ωB97M-V/C-PCM//B3LYP-D4 with no outer waters run on [Ca(H2O)9]²⁺ + H2PO4⁻ = [Ca(H2PO4)(H2O)7]⁺ + 2 H2O (aqueous), ligand, in any protonation state: phosphate (remark: the same calculation in ωB97M-V/SMD missed its lab check) finished: base-10 logarithm of the binding constant K at 25 °C = 7.6
DD-PBE0 run on an interstitial O2 molecule in amorphous In-Ga-Zn oxide (In:Ga:Zn = 1:4:1), at a site beside a void where it rests at charge 0 as a triplet O2 molecule, with O bonded to no metal, and O bonded to no metal (remark: a learned potential made the glass; not checked against measurements, and a related check on crystals missed; one site in one model) finished: transition level ε(0/2-) measured down from the CBM = 1.18 eV, transition level ε(0/-) measured down from the CBM = 1.42 eV, transition level ε(-/2-) measured down from the CBM = 0.93 eV
DFT-r2SCAN run on alpha-quartz SiO2 (#154), Sb_Si center, net spin moment: 0 μB for charge +1, 1 μB for charge 0 (remark: one vibration describes it poorly; such barriers missed their lab check, and real ones can be far lower) finished: Eb,p (classical, CC diagram, q = 0 before capture) = 0.15 eV, Marcus barrier for hole capture in charge state 0 = 0.12 eV
CCSD(T)//ωB97X-D3(BJ) run on e + TeOF → O + TeF+ + 2e (dissociative ionization, gas phase) (remark: not checked against measurements) finished: 0 K thermochemical limit for the reaction = 13.05 eV